{"formula": "monoclinic HfSnS3Se", "sg": "Pm", "xc": "DFT-LDA", "ΔHf [eV/atom]": -1.05}
{"formula": "hexagonal MoPtCu", "sg": "P-6m2", "xc": "r2SCAN meta-GGA", "density [g/cc]": 13.96, "mean nearest-neighbour (NN) spacing [Å]": 2.533, "a [Å]": 4.294, "lattice constant c [Å]": 2.642, "⟨d⟩ from the Mo site to its 14 NNs [Å]": 2.785}
{"formula": "triclinic TiTeSe2S2", "sg": "P-1", "xc": "DFT-LDA", "near-Fermi-level density of states (DOS, window half-width ≈ 0.4 eV) [states/eV per atom]": 0.310}
{"formula": "ScPd2Zn3", "sg": "P6/mmm", "xc": "TM", "near-Fermi-level density of states (DOS, window half-width ≈ 0.2 eV) [states/eV per atom]": 0.577}
{"formula": "tetragonal MgZnSn2As4", "sg": "I-4", "xc": "MACE-MPA-0 (machine-learned potential)", "remark": "without LO-TO splitting", "highest phonon wavenumber at q = 0 (without LO–TO splitting) [cm^-1]": 302}
{"formula": "orthorhombic SrMg2Ti2O7", "sg": "Imm2", "case": "under 12 GPa pressure", "xc": "DD-r2SCANH+SOC", "calculated Eg^dir [eV]": 4.845}
{"formula": "cubic NbAl", "sg": "Fd-3m", "case": "lattice fixed to that of WAl", "xc": "vdW-DF2", "near-Fermi-level density of states (DOS, window half-width ≈ 0.2 eV) [states/eV per atom]": 0.774, "average electron speed at the Fermi level [10⁵ m/s]": 3.922}
{"formula": "Na2ZnSiSe4", "sg": "I-42m", "xc": "r2SCAN+D3(BJ)", "ΔHf [eV/atom]": -0.95}
{"formula": "CaCu2C2", "sg": "Fddd", "xc": "r2SCAN meta-GGA", "near-Fermi-level density of states (DOS, window half-width ≈ 0.2 eV) [states/eV per atom]": 0.489}
{"formula": "tetragonal Fe2CoPd2Ni", "sg": "P4mm", "xc": "HSE06 hybrid DFT", "ΔHf [eV/atom]": -0.25}
{"formula": "tetragonal HfZrN2O", "sg": "I4mm", "case": "under 9 GPa pressure", "xc": "MS0", "calculated Eg^dir [eV]": 2.542}
{"formula": "tetragonal TaNb2W3", "sg": "P4/mmm", "xc": "PET-OMat-S (machine-learned potential)", "ΔHf [eV/atom]": -0.04}
{"formula": "tetragonal HfPdCuSi2", "sg": "I-4m2", "xc": "PET-OMat-S (machine-learned potential)", "lowest zone-center optical phonon frequency (negative if imaginary) [cm^-1]": 104.6}
{"formula": "orthorhombic TaWRu3", "sg": "Cmcm", "xc": "HSE06 hybrid DFT", "ΔHf [eV/atom]": -0.16}
{"formula": "TiP2O6F2", "sg": "P-3m1", "case": "+1.5% biaxial strain in the (0001) plane", "xc": "rVV10", "lowest zone-center optical phonon frequency (negative if imaginary) [cm^-1]": 29.92}
{"formula": "tetragonal Mg2SnSe4", "sg": "I-42m", "xc": "MS-PBEl", "volume per atom [Å3/atom]": 30.2}